Simulation summary

When Cu6BSn2 in Fm-3m is calculated with AM05, the cell volume per atom is 13.4 Å^3/atom.
When Rb$_{2}$TeO$_{4}$ in No. 139 is calculated with GGA-PBEsol, the cell volume per atom is 16.2 Å^3/atom.